Calculated properties

compound; space group; system; functional; remark; result
marcasite iron disulfide; -; uniaxial strain ε = -1.2% along [010]; DFT-r2SCAN; -; "maximum distance from Fe to its first-shell neighbors 2.246 Å; avg. transverse strain εT 0.114 %"
Mn5Ir; P4/mmm; -; PBEsol+SOC; doubtful; "electronic density of states near the Fermi level (within about 0.2 eV) 1.260 states/eV per atom; maximum local spin moment 2.577 μB; maximum absolute local orbital moment 0.036 μB"
C6H6N4O2; P-1; (001) biaxial strain, ε∥ = +3%, ε⊥ = 0; r2SCAN+D3(BJ); -; "ΔE vs. the undeformed cell 2.270 meV/atom; average in-plane stress (tensile positive) 1.238 GPa"
C7H8N4S; P2_1; pressurized to 1 GPa; TM; -; harmonic mean of the directional hole effective masses 3.631 mₑ
YSc3In2N6; Amm2; -1.2% biaxial strain in the (001) plane; PET-OMAD-S (machine-learned potential); -; V/N 12.0 A^3/atom
La2Pt8NiPd; P6_3/mmc; -; DFT-PBEsol; -; V/N 17.8 A^3/atom
Co2C; Pnnm; -1.6% uniaxial strain along [001]; DFT-r2SCAN; -; "electronic density of states near the Fermi level (within about 0.2 eV) 0.896 states/eV per atom; ΔE vs. the undeformed cell 2.394 meV/atom; stress along the uniaxial loading direction (positive for tension) -5.378 GPa"
Pd3FePt4; P4/mmm; cell parameters taken from Mn3FePt4; DFT-r2SCAN; -; magnetic moment per atom 0.56 μB/atom
CaPdBN; P4/nmm; -; DFT-r2SCAN; -; V/N 13.5 A^3/atom
MoOBr2 (molybdenum oxydibromide); C2/m; +2.4% (100) biaxial strain; rev-vdW-DF2; -; V/N 22.1 A^3/atom
Co4Ga3Ge; P4/mmm; -; PET-OMat-S (machine-learned potential); -; "polycrystalline shear modulus in the Voigt-Reuss-Hill approximation 46.01 GPa; aggregate Young's modulus Y (VRH) 126.1 GPa; C11 196.5 GPa; C12 142.3 GPa; C13 147.3 GPa; C33 186.8 GPa"
CeRuBiO; P4/nmm; -; DFT-PBEsol; -; "C13 74.65 GPa; C33 84.45 GPa; C44 37.32 GPa; maximum local spin moment 0.669 μB; VRH Poisson's ratio 0.323; polycrystalline longitudinal elastic wave velocity vl 3.671 km s⁻¹"